* hydroxylated (101) surface of α-cristobalite SiO2 with 4.9 single silanol groups nm⁻², etch step (*O)3SiF + H2O(g) → (*O)2SiF(OH) + *OH (H2O breaking the Si-O back bond), 1.63 nm² cell: RPBE//r2SCAN+rVV10 (remark: not checked against measurements) adsorption energy before reaction (negative if bound) -0.34 eV, reaction energy (from the separated reactants to the product) 1.11 eV, reaction energy (from the separated reactants to the product, at the best site found) 0.29 eV
* 0.5 ML O(3-fold hollow)/Mo(110)-(2×1), surface Mo atom (bonded to O and 10 Mo, and to F of the adsorbate; 1.2 Å below the adsorbate-free surface's top heavy atom; one of 2 alike) beside reacted SiF4 (split into F3Si (on O) and F (on Mo)), coverage 0.89 per nm²: r2SCAN+rVV10 (remark: other products may be lower) bond length Mo-O 2.29 Å, shortest bond length Mo-Mo 2.63 Å, longest bond length Mo-Mo 3.19 Å, bond length Mo-F (to the adsorbate) 2.12 Å
* a-InGaZnO4 (low density, 5.53 g/cc), O atom (bonded to 1 In, 1 Ga and 2 Zn; 3.52 Å from the defect) at an O vacancy holding one H (charge -1; as H on metal; the missing O was bonded to 2 In, 1 Ga and 1 Zn; nearest metals Zn at 1.6 Å, In at 2.0 Å, In at 2.7 Å, Ga at 3.3 Å and Zn at 3.4 Å): r2SCAN meta-GGA (remark: such values missed their lab check; a learned potential made the glass; metals trap two of the electrons, and in HSE06 such forms are almost never as stable as charge +1; includes a lasting rearrangement of the glass; the sign means little, as η is near 1) quadrupole coupling C_Q of ¹⁷O -2.31 MHz, field-gradient asymmetry η 0.96
* F_O in the TiN(001)–m-ZrO2(010)–TiN(001) capacitor stack with 5.5 surplus O per nm², 10.0 Å from the electrode's outer plane at interface 1, in the monoclinic ZrO2, at a site bonded to 3 Zr, 9.2×10¹³ per cm²: r2SCAN meta-GGA (remark: one site in one model; not checked against measurements) formation energy at the electrode's Fermi level (against F2 molecules and O2 molecules) -0.24 eV